Computed values

Q: What does r2SCAN+rVV10 give for GaEt3 adsorbed on β-Si3N4(0001) with 6.0 NH2 and 6.0 NH per nm² (molecular adsorption, coverage 0.67 nm⁻²)?
A: The shortest adsorbate–surface Ga–N distance is 2.14 Å and the largest Δd(Ga-C) on adsorption is 0.034 Å.